Computed values

## In9Al3Ru4 in P1, No. 1, biaxial ε_∥ = -1.2%, (001) plane
DFT (r2SCAN) results
longest distance from In to its first shell of neighbours: 3.278 Å
strain normal to the (001) plane: 0.910 %

## InSb-IV in Cmcm, No. 63, uniaxially strained by +1.2% along [100]
DFT (PBEsol) results
longest distance from In to its first shell of neighbours: 3.516 Å
mean transverse strain: -0.095 %

## Ga2In3P3As2 in Imm2, No. 44, biaxial ε_∥ = +1%, (001) plane
hybrid DFT (HSE06) results
longest distance from In to its first shell of neighbours: 2.617 Å
strain normal to the (001) plane: -0.977 %

## GaAlIn4P4Sb2 in P1, No. 1
hybrid DFT (HSE06) results
longest distance from In to its first shell of neighbours: 2.808 Å

## wolframite-type VInO4, biaxial ε_∥ = +3%, (001) plane
DFT (r2SCAN) results
longest distance from In to its first shell of neighbours: 2.407 Å
strain normal to the (001) plane: -2.431 %

## AlGa2InAs4 in Pmm2, No. 25
hybrid DFT (HSE06) results
longest distance from In to its first shell of neighbours: 2.610 Å

## InGaP2 in Cmmm, at 1.5 GPa
DFT (r2SCAN) results
longest distance from In to its first shell of neighbours: 2.569 Å
change in volume: -2.025 %

## AlIn3P3Sb in Pmm2, No. 25, biaxial ε_∥ = +2%, (100) plane
hybrid DFT (HSE06) results
longest distance from In to its first shell of neighbours: 2.811 Å
strain normal to the (100) plane: -1.198 %

## Ga2InN3 in Imm2, No. 44
DFT (PBEsol) results
longest distance from In to its first shell of neighbours: 2.153 Å

## orthorhombic InYO3
hybrid DFT (HSE06) results
longest distance from In to its first shell of neighbours: 2.220 Å

## Cr2InB2 in Cmmm, +4.5% uniaxial strain along [010]
DFT (r2SCAN) results
remark: doubtful
longest distance from In to its first shell of neighbours: 2.958 Å

## Al2In3P4Sb in Imm2, No. 44
hybrid DFT (HSE06) results
longest distance from In to its first shell of neighbours: 2.751 Å

## AlGaIn2As3P in Cm, No. 8, biaxial ε_∥ = -2%, (001) plane
hybrid DFT (HSE06) results
longest distance from In to its first shell of neighbours: 2.648 Å
strain normal to the (001) plane: 1.623 %

## InCu2 in Cmcm, No. 63, external pressure of 2 GPa
DFT (r2SCAN) results
longest distance from In to its first shell of neighbours: 3.416 Å
change in volume: -2.077 %

## InScY2N4 in Pmmm, No. 47
DFT (r2SCAN) results
longest distance from In to its first shell of neighbours: 2.449 Å

## InSbS3 in C2/m, No. 12, biaxial ε_∥ = +1%, (100) plane
r2SCAN+D3(BJ) results
longest distance from In to its first shell of neighbours: 2.622 Å
strain normal to the (100) plane: -0.787 %

## In5P2As3 in Cm, No. 8, external pressure of 3 GPa
hybrid DFT (HSE06) results
longest distance from In to its first shell of neighbours: 2.607 Å
change in volume: -4.268 %

## CaFe2O4-type In2SrO4
DFT (r2SCAN) results
longest distance from In to its first shell of neighbours: 2.247 Å

## GaAlIn2As2Sb2 in Pm, No. 6, biaxial ε_∥ = -1.5%, (001) plane
DFT (r2SCAN) results
longest distance from In to its first shell of neighbours: 2.782 Å
strain normal to the (001) plane: 0.972 %

## In3AsS3 in Cm, No. 8, uniaxially strained by +3% along [001]
hybrid DFT (HSE06) results
longest distance from In to its first shell of neighbours: 2.636 Å
mean transverse strain: -0.544 %

## InAg2 in Cmcm, No. 63, biaxial ε_∥ = -1.5%, (001) plane
DFT (r2SCAN) results
longest distance from In to its first shell of neighbours: 3.118 Å

## W2InScN6 in Pm, No. 6, biaxial ε_∥ = -3%, (100) plane
hybrid DFT (HSE06) results
longest distance from In to its first shell of neighbours: 2.467 Å
strain normal to the (100) plane: 3.609 %

## In4GaPAs4 in Imm2
DFT (r2SCAN) results
longest distance from In to its first shell of neighbours: 2.630 Å

## GaInFeMn in Pmmm, No. 47
DFT (r2SCAN) results
longest distance from In to its first shell of neighbours: 2.820 Å

## In3AuBa2 in Cm, No. 8, biaxial ε_∥ = -1.5%, (001) plane
DFT (r2SCAN) results
longest distance from In to its first shell of neighbours: 3.190 Å
strain normal to the (001) plane: 1.337 %

## InB3Sb2As2 in Amm2, No. 38, biaxial ε_∥ = -3%, (001) plane
DFT (r2SCAN) results
longest distance from In to its first shell of neighbours: 2.642 Å
strain normal to the (001) plane: 2.065 %

## In2YCsI4Br2 in P1, No. 1, uniaxially strained by -1% along [001]
DFT (PBEsol) results
longest distance from In to its first shell of neighbours: 3.465 Å
mean transverse strain: 0.321 %

## In4BSb5 in Imm2, No. 44, biaxial ε_∥ = -0.5%, (001) plane
DFT (r2SCAN) results
longest distance from In to its first shell of neighbours: 2.847 Å
strain normal to the (001) plane: 0.474 %

## In4P3Sb in Amm2, +1.5% biaxial strain in the (100) plane
DFT (r2SCAN) results
longest distance from In to its first shell of neighbours: 2.785 Å
strain normal to the (100) plane: -0.957 %

## Al2In4AsPSb4 in C2, No. 5, external pressure of 3 GPa
hybrid DFT (HSE06) results
longest distance from In to its first shell of neighbours: 2.753 Å
change in volume: -4.870 %

## InKS in P21/m, No. 11, biaxial ε_∥ = +1%, (001) plane
DFT (r2SCAN) results
longest distance from In to its first shell of neighbours: 2.901 Å
strain normal to the (001) plane: -0.643 %

## ScInAl2N4 in C2/m, +0.8% biaxial strain in the (100) plane
DFT (r2SCAN) results
longest distance from In to its first shell of neighbours: 2.277 Å
strain normal to the (100) plane: -0.275 %